According to r²SCAN, TlInSeCl6 (space group I-4) (-1.6% uniaxial strain along [001]) has a lattice parameter along the a axis of 7.050 angstrom, a cell length c of 9.756 angstrom, a D_calc of 4.184 g/cm3, a mean NN distance of 2.651 angstrom, a minimum first-shell distance around Tl of 3.483 angstrom and a first-shell Tl bond distance (max.) of 3.525 angstrom.